Computed values

Within hybrid DFT (HSE06), an O vacancy with added NH near the interface of amorphous HfO2 on amorphous Al2O3 (0.1 Å into the amorphous Al2O3 from interface 1) (remark: one site in one model; shallow levels aren't counted; the passivant doesn't stay bonded at the defect; includes a wider rearrangement of the stack; a more oxidized form may be more stable) is found to have a stable charge state at the a-HfO<sub>2</sub> VBM of 6 e and a defect charge state with the Fermi level at the conduction band edge of amorphous HfO<sub>2</sub> of -2 e.